Simulation summary

Calculations on AuNiTaTi (P4mm, #99) with HSE06 yield a N(E) within ~0.2 eV of E_F of 0.376 states/eV per atom and an average Fermi velocity of 5.699 10⁵ m/s. With HSEsol, we obtain for the (1 0 0) Ni3Pt surface (I4/mmm, #139) (9.0 Å film) (remark: doubtful: the cells may be in different spin or electronic states, so their differences needn't come from the stated change) a N(E) within ~0.2 eV of E_F of 0.260 states/eV per atom, a spin polarization near the Fermi level of -18.10 % and a maximum site-projected spin moment of 1.212 μ_B. With r2SCAN, we obtain for the (110) surface of LaZrPd2 (P4/mmm) (9.5 Å film) (remark: doubtful) a N(E) within ~0.2 eV of E_F of 0.850 states/eV per atom. Calculations on a (11-20)-oriented film of BiNiSn (about 8 Å thick (on the ordered crystal's own axes), with Sb for the outermost Sn) with PBEsol (remark: doubtful) yield a N(E) within ~0.2 eV of E_F of 0.452 states/eV per atom.